DFT results

Task: estimate the SevenNet-l3i5 (machine-learned potential) result for orthorhombic Hf1 Ni2 Si2 Ti1 in Amm2 (remark: doubtful: it relaxed to a cell whose proportions differ from the given one's by over 8%).
Answer: lowest q = 0 optical phonon frequency ν_opt (minus sign if imaginary) 81.10 cm⁻¹

Q: What does rVV10 give for monoclinic C1 F2 O1 S1 in P21/c?
A: The lowest q = 0 optical phonon frequency ν_opt (minus sign if imaginary) is 34.83 cm⁻¹.

Q: What does SevenNet-0 (machine-learned potential) give for rhombohedral Al4 Cd1 S1 Sb4 in R3m?
A: The lowest q = 0 optical phonon frequency ν_opt (minus sign if imaginary) is 29.49 cm⁻¹.

Q: What does HISS give for tetragonal Co1 Rh1 V2 in P4/mmm?
A: The lowest q = 0 optical phonon frequency ν_opt (minus sign if imaginary) is 78.37 cm⁻¹.